Computed values

We ran r²SCAN on oxygen vacancy with incorporated fluorine near the interface between amorphous SiO₂ and the amorphous InGaZnO₄ beneath it (0.3 Å from interface 1 on the amorphous SiO₂ side) (remark: one site in one model; shallow levels aren't counted) and found that its stable charge state across the a-InGaZnO₄ band gap is 1 e.